First-principles data

orthorhombic ordered Ba₀.₅Sr₀.₅O (Imma, orthorhombic), C2/m configuration / LDA / mean atomic volume 18.5 Å3/atom
HgRuP2 (R3m) / LAK / mean atomic volume 21.9 Å3/atom